Pd12AuSn3 (P4/mmm) by DFT (r2SCAN) -> average volume per atom 15.9 Å³/atom
Ge2Nb2O7 (P21) by DFT (r2SCAN) -> calculated band gap E_g 2.05 eV
Tm2CuB4O10 (P21/c) by r2SCAN shifted to the HSE06 gap -> long-wavelength index of refraction 1.79, high-frequency dielectric constant ε_∞ 3.21, refractive index at 589 nm 1.81, optical anisotropy Δn in the long-wavelength limit 0.054, Δn at 589 nm 0.061, constringence 62
Rb6O(AsO4)Cl (F-43m) by r2SCAN+rVV10 -> electric field gradient V_zz at Rb 9.94 ×10²¹ V/m², (V_xx − V_yy)/V_zz at the Rb site 0.59, magnitude of the Rb quadrupole coupling constant 32.1 MHz, highest nuclear quadrupole resonance frequency of rubidium 16.9 MHz, electric field gradient V_zz at As 0.00 ×10²¹ V/m², electric field gradient V_zz at Cl 0.00 ×10²¹ V/m²
Tl2Ba4Cu2HgO10 (I4/mmm) by DFT (r2SCAN) -> calculated band gap including spin-orbit coupling 0.00 eV
LaPt2B (P6222) by DFT (r2SCAN) -> ΔH_f -1.00 eV/atom
ordered Ba0.25Ca0.75Br2 (R-3m) by r2SCAN+rVV10 shifted to the HSE06 gap -> absorption threshold for vertical transitions at α = 1 μm⁻¹ 5.90 eV, calculated blueshift of the absorption onset from the bandgap 0.41 eV, absorption threshold for vertical transitions at α = 10 μm⁻¹ 6.24 eV, direct contribution to the absorption coefficient at 589 nm 0.00 per μm, ideal solar cell efficiency for a 0.5 μm thick absorber with direct absorption only 0.0 %
SrIr2B2 (Fddd) by DFT (r2SCAN) -> absorption cross section per unit volume of a small sphere in water from 400 to 700 nm 12 μm²/μm³, absorption cross section per unit volume of a small sphere in water from 700 to 1350 nm 6.2 μm²/μm³
NaCo(CO3)(SO4) (P1) by r2SCAN+U shifted to the HSE06 gap -> long-wavelength index of refraction 1.74, high-frequency dielectric constant ε_∞ 3.02, refractive index at 589 nm 1.90, optical anisotropy Δn in the long-wavelength limit 0.384, Δn at 589 nm 0.652, absorption threshold for vertical transitions at α = 1 μm⁻¹ 2.40 eV
Sc5IrPt2In2 (P4/mbm) by DFT (r2SCAN) -> DOS at the Fermi level (SOC included) 0.62 per eV per atom
Sn2GeI6 (P-31m) by r2SCAN+rVV10 -> average volume per atom 39.1 Å³/atom
K3LiCr2Cl9 (P-3m1) by hybrid DFT (HSE06) -> calculated band gap E_g 0.55 eV
AgRuO4F (C2/m) by r2SCAN shifted to the HSE06 gap -> calculated blueshift of the absorption onset from the bandgap 0.04 eV, absorption threshold for vertical transitions at α = 10 μm⁻¹ 0.85 eV, direct contribution to the absorption coefficient at 589 nm 24 per μm, ideal solar cell efficiency for a 0.5 μm thick absorber with direct absorption only 16.2 %
K2Bi2SnS6 (C2/m) by r2SCAN+rVV10 shifted to the HSE06 gap -> long-wavelength index of refraction 2.60, high-frequency dielectric constant ε_∞ 6.78, refractive index at 589 nm 2.86, optical anisotropy Δn in the long-wavelength limit 0.295, Δn at 589 nm 0.425, absorption threshold for vertical transitions at α = 1 μm⁻¹ 2.37 eV
Cs2InTiI6 (C2/m) by r2SCAN+U+rVV10 -> minimum titanium–iodine bond distance d_min 2.82 angstrom, minimum indium–iodine bond distance d_min 3.24 angstrom, minimum cesium–iodine bond distance d_min 3.91 angstrom
CsUV3O11 (P21/c) by r2SCAN+rVV10 -> electric field gradient V_zz at Cs -3.96 ×10²¹ V/m², (V_xx − V_yy)/V_zz at the Cs site 0.72, magnitude of the Cs quadrupole coupling constant 0.328 MHz, highest nuclear quadrupole resonance frequency of cesium 0.067 MHz, electric field gradient V_zz at U 81.9 ×10²¹ V/m², (V_xx − V_yy)/V_zz at the U site 0.09